Computed values

Q: What does r2SCAN+rVV10 give for CaPr$_3$Te$_4$ (space group Pm$\bar{3}$m)?
A: The enthalpy of formation is -1.74 eV atom⁻¹.

Task: estimate the r2SCANh result for Cs$_2$Ge$_3$HfO$_9$ (space group P2$_1$2$_1$2$_1$).
Answer: ε$_{inf}$ 2.70, frequency of the lowest-lying optic mode at the zone centre 9 cm-1 and highest zone-centre phonon wavenumber with the longitudinal-optical (LO) correction 949 cm-1

Task: estimate the r²SCAN result for Ba$_4$O$_{12}$Ta$_3$Ti (space group P4/mmm).
Answer: spectral width of the transparent region above the lowest plasmon frequency 2.60 eV, bandwidth of hyperbolic dispersion 0.00 eV, chroma in the L*a*b* color space 30, lightness index L* 24, color coordinate a* 30 and CIELAB b* -4

Task: estimate the DD-RSH-CAM with spin-orbit coupling result for AsHgPSe$_2$W (space group P3m1).
Answer: computed bandgap difference (lowest direct − fundamental, DD-RSH-CAM) 0.20 eV

Task: estimate the r²SCAN result for the (111) surface of SrNiH3 (space group Pm-3m) (no spin).
Answer: work function φ 2.15 eV

Q: What does r2SCAN+DMFT at 600 K with a fixed double counting, paramagnetic, with an assumed rate for phonons give for Ni$_8$Pd (space group I4/mmm) (double counting: fixed, bands: r2scan, kelvin: 600) (remark: with mostly assumed scattering)?
A: The electrical resistivity at 600 K from dynamical mean-field theory is 23 μΩ·cm.

Q: What does HSE06 give for Mg$_{13}$S$_6$Se$_7$ (space group P6$_3$)?
A: The computed band gap E$_g$ is 3.96 eV.

Task: estimate the B3LYP result for Au$_2$MgO$_4$ (space group I4$_1$/a) (remark: without LO-TO splitting).
Answer: highest optical phonon frequency at Γ 633 cm-1